r²SCAN+rVV10//rev-vdW-DF2 predicts that Si3H8 adsorbed on Si-terminated C54-TiSi2(111) precovered with 13.2 F per nm² (1.36 nm² cell) (remark: the same calculation in rev-vdW-DF2 missed its lab check on clean surfaces; the surface itself rearranges; the layer rearranges into a lower form than its reference; it may split as it lands; an adsorbed state may be short-lived; the layer has a lower arrangement that the search missed; the search may have missed a lower arrangement of the layer; may include a further rebuilding of the surface; the layer is metastable; it binds differently on the clean surface) has a change in E_ads with respect to the pristine surface (positive = less strongly bound) of 0.39 eV.

r²SCAN+rVV10 gives a Cl atom (bonded to In of the surface) of the adsorbed product of the step HfCl4 → HfCl3* + Cl* on bare InAs(110) (coverage 0.64 per nm²) (remark: the product may have lower forms) an adsorbate–surface Cl–In bond length of 2.39 Å and a height above the topmost non-hydrogen atom of the adsorbate-free surface of 1.6 Å.

ωB97X-D3(BJ) predicts that the gas-phase ligand exchange Rh(acac)(cod) + AlI3 → Rh(cod)I + Al(acac)I2 (acac: acetylacetonate, cod: 1,5-cyclooctadiene) has a singlet TS entropy with respect to the isolated reactants (step 1 of 2, 298 K, 1 bar) of -195.0 J/(mol K) and a zero-point correction to the barrier measured from the separated reactants for step 1 of 2 on the singlet pathway of -0.6 kJ/mol.

HSE06 on r²SCAN geometries predicts that an O vacancy holding one H (charge 0; as H on metal; the missing O was bonded to 2 In and 1 Ga; nearest metals Ga at 1.9 Å, In at 2.3 Å, In at 2.4 Å, In at 2.9 Å and Ga at 3.2 Å) in InGaZnO4 (amorphous, low density, 5.24 g/cm³) (remark: not checked against measurements; a learned potential made the glass; this form is never the stable one in HSE06) has a standard deviation of the full EPR spectrum due to In, Ga and H hyperfine splittings of 727.8 mT, an overall ESR hyperfine broadening from In, Ga and H nuclei (standard deviation σ, single dominant nucleus excluded) of 19.0 mT and an unpaired-spin participation ratio relative to the cell size (about 170 atoms) of 0.027.